Computed values

According to transition-state theory on PBEsol, an isolated Mo adatom on Al(100) (remark: the same calculation in r2SCAN+rVV10 missed its lab check on barriers; the adatom is metastable, as it's lower once it enters or rearranges the surface; functionals disagree on its spin; the prefactor is assumed, and may be tenfold off; only a scale, as the barrier is under 3 kT) has an exchange rate per path with a surface atom at 250 °C of 1.3e+12 s⁻¹ and an exchange rate per path with a surface atom at 400 °C of 2.6e+12 s⁻¹.
According to rev-vdW-DF2//r2SCAN+rVV10, the reaction PH2C(CH3)3(g) → PHC(CH3)3* + H* (dissociative adsorption) at neighbouring atoms of two dimers in one row (bare Si and bare Si) on otherwise H-covered Si(001)-2×1 (2.36 nm² cell) (remark: not checked against measurements) has an energy of adsorption before reaction, with negative values for bound states of -1.58 eV and an E_rxn (product vs. separated reactants) of -2.67 eV.
At the r2SCAN on r2SCAN+rVV10 geometries level, a freestanding (101)-oriented tetragonal HfO2 (P42/nmc) thin film with a thickness of 5 cation layers (indices for (a, b, c) = (3.6, 3.6, 5.2) Å, substitutional NH on O sites, 2 per 45 Å² on each side) (remark: not checked against measurements; it may have no barrier to the lower form; sensitive to the arrangement of H; only metastable) shows a magnitude of the vacuum-level offset between the two faces of 0.00 eV.
At the PBEsol level, polar orthorhombic (Pca21) HfO2 with Sc on 6.25% of the cation sites and Ta on 6.25% of the cation sites (stress-free, one quasi-random Hf28Sc2Ta2O64 cell) (remark: not checked against measurements) shows a lattice constant a of 5.220 Å, a b lattice parameter of 5.005 Å and a c-axis lattice constant of 5.033 Å.